DFT results

At the r²SCAN+rVV10 level, polar orthorhombic (Pca21) Hf₀.₅Zr₀.₅O₂ with Y on 6.25% of the cation sites and Ta on 6.25% of the cation sites ((001) film with ε_xx = ε_yy = -2% in the film plane, one Hf₁₄Zr₁₄Y₂Ta₂O₆₄ SQS supercell, all polar units switched together via the tetragonal phase) (remark: not checked against measurements) shows a polarization reversal barrier of 53.4 meV per formula unit, a relative energy of the reversed state (initial state = 0, dopants not redistributed) of -4.6 meV per formula unit and a switched charge density along c divided by two (P_s) of 59.3 μC cm⁻².
According to HSE06, a near-interface V_As in a pseudomorphic Al₀.₂₅Ga₀.₇₅As/GaAs(001) heterostructure (5.0 Å deep in Al₀.₂₅Ga₀.₇₅As from interface 1, site coordinated by 1 Al and 3 Ga) (remark: one site in one model) has a net spin moment, q = 0 of 1 μ_B, a minimum Al-Ga distance across the vacancy (q = 0) of 2.95 Å and a largest Hirshfeld atomic magnetic moment, on Ga, in charge state 0 of 0.27 μ_B.
At the DD-r²SCAN level, the hydrogen–magnesium complex (Hᵢ–Mg(Hf)) in ZrHfO₄ (Pc, #7) (spin-polarized, total moment 1 μB at charge state 0 and 0 μB at charge state -1, not the lowest-energy structure but a metastable one at charge state 0) (remark: one charge is never the lowest (negative U); such barriers missed their lab check, and real ones can be far lower) shows a classical thermal barrier for electron capture from the 1D configuration-coordinate model, starting charge state 0 of 1.92 eV.
According to RPBE//rev-vdW-DF2, CHOH adsorbed on Rh(211) with a precoverage of 2.8 CH₂CHCH₂ nm⁻² (1.07 nm² surface supercell) (remark: the same calculation in rev-vdW-DF2 missed its lab check on clean surfaces) has a formation energy relative to CH₄(g), H₂O(g) and H₂(g) of 2.13 eV.
According to r²SCAN with HSE06 band edges, a phosphorus substitutional on oxygen (P(O)) in macedonite (TiPbO₃) (substitutional on Wyckoff letter c (multiplicity 2), titanium coordination number 2, mean neighbour distance 1.97 Å) (remark: such peaks were too low in GaN; this method missed its lab check on levels) has a free-to-bound emission peak (radiative electron capture, initial q = 0) of 1.11 eV.
According to one-shot HSE06 on r²SCAN+rVV10 orbitals and geometries, a vacuum-separated ZrO₂ (110) slab containing 6 cation planes and constructed from the tetragonal structure (space group P42/nmc) (1 adsorbed HCl per face per 26 Å² surface unit cell, indices based on a 3.6 × 3.6 × 5.2 Å unit cell) (remark: not checked against measurements; it may have no barrier to the lower form; sensitive to the arrangement of H; only metastable; the k-mesh can miss a band edge) has an ionisation potential referenced to the higher of the two faces' vacuum levels of 7.92 eV, an ionisation energy on the lower-vacuum-level side of 7.79 eV, an electron affinity (E_vac − E_C), higher-E_vac face of 2.86 eV, an electron affinity of the surface with the lower vacuum level of 2.73 eV and a calculated electronic band gap (counting any surface states) of 5.06 eV.
According to HSE06, polar o-ZrO₂ with 12.5% of the cations replaced by Tb and 3.12% of the O sites left vacant as compensation (σ = 0, single SQS configuration, Zr₂₈Tb₄O₆₂) (remark: not checked against measurements; a more distorted form of the stress-free polar phase is lower; 4f levels left out) has a calculated electronic band gap (counting any defect levels) of 5.09 eV.
At the optB88-vdW on rev-vdW-DF2 geometries level, an ordered monolayer of the carboxylic acid C13H26O2 (R-COOH → RCOO* + ½ H2, R = dodecyl) on clean Ti(0001) (surface density 4.49 molecules per nm², 1 in each cell) (remark: not checked against measurements; r2SCAN+rVV10's magnetism here may be an artefact; noisy by about 0.05 eV) shows a φ (uncoated substrate) of 4.58 eV.
According to rev-vdW-DF2, an ordered monolayer of the amine C10H6F17N (R-NH2 → RNH2*, R = 1H,1H,2H,2H-perfluorodecyl) on clean Re(0001) (surface density 3.81 molecules per nm², 1 in each cell) (remark: not checked against measurements) has a ΔE_rxn per molecule (vs uncoated surface + gas, negative if favourable) of -1.69 eV, an areal reaction energy ΔE/A (uncoated surface and gas as reference, ΔE < 0 favorable) of -6.4 eV/nm² and a φ (uncoated substrate) of 5.28 eV.
According to r²SCAN+rVV10, antipolar orthorhombic (Pbca) ZrO₂ doped with 6.25 cat.% Ca, charge-compensated by oxygen vacancies on 3.12% of the O sites (lattice-matched to the polar phase's (111) plane under 0% biaxial strain, own minimum-energy orientation, cation disorder from a single Zr₃₀Ca₂O₆₂ SQS) (remark: not checked against measurements) has a shortest edge length of the pseudo-cubic unit cell of 5.049 Å, a length of the middle pseudocubic axis of 5.130 Å and a long-axis lattice parameter of the pseudocubic cell of 5.261 Å.
According to PBEsol on r²SCAN+rVV10 geometries, an unsupported 6-cation-layer (100) slab cleaved from ferroelectric o-ZrO₂ (Pca21) (polar along c, 1×2 lateral cell, bare faces, 1 Mg for Zr with 1 O vacancy per 51 Å², dopants in the innermost layers) (remark: not checked against measurements; the doped film is only metastable; includes a rearrangement of a face) has a solution energy of Mg taking up rock-salt MgO and giving off monoclinic ZrO₂ of 1.345 eV per Mg and a magnitude of the change in the vacuum-level step ΔE_vac due to doping of 0.15 eV.
At the HSE06 level, calcium in an interstitial position (Caᵢ) in rutile GeO₂ (most stable configuration on the diffusion path) (remark: a rival form or path lies close; not checked against measurements) shows a charge-state +2 relaxation volume, Fermi level pinned to the valence band edge of 25.6 Å3 and a relaxation volume ΔV_rel of the +2 charge state, Fermi energy at the conduction band edge of 42.5 Å3.
According to r2SCAN, an O vacancy near the interface of Si2N2O on Si(001) (1.9 Å into the amorphous Si2N2O from interface 1, at a site bonded to 2 Si, Fermi level at the VBM of Si, against O2 molecules) (remark: one site in one model; not checked against measurements) has an E^f (q = +2) of 7.31 eV, an E^f (q = +1) of 7.46 eV and an E^f (q = 0) of 5.23 eV.
At the HSE06 on r²SCAN geometries level, a Ga atom (bonded to 5 O; 3.34 Å from the defect) at an O vacancy holding two H (charge +2; as one H on metal and a hydroxyl; the missing O was bonded to 3 Ga; nearest metals Ga at 1.9 Å, Ga at 2.3 Å, Ga at 2.5 Å, Ga at 2.7 Å and Ga at 2.9 Å) in amorphous Ga2O3 (remark: such values missed their lab check; a learned potential made the glass) shows a ⁷¹Ga QCC (C_Q) of 9.9 MHz.
At the r2SCAN level, rhodium diffusion via vacancies in Al (Fm3̄m, #225) (substitutional on the Al site, paired with V_Al) shows a μ(Rh) at the transition state of 0 μ_B, a relaxation volume at the saddle point of -4.3 Å3 and a minimum Rh-Al distance at the transition state of 2.41 Å.
According to r²SCAN ΔSCF on r²SCAN+rVV10 geometries, an O atom (in a molecule with no bond to the surface; bonded to H and O; donating an H bond to O; one of 2 alike) of intact adsorbed H2O2 on amorphous InGaZnO₄ with 6.9 OH groups/nm² (0.86 nm⁻² coverage) (remark: not checked against measurements; one small patch, and a learned potential made the glass; the surface is metastable, as it has a lower form) has an initial-state O 1s binding-energy shift referenced to O with H and O neighbors in gas-phase H₂O₂ of -0.51 eV.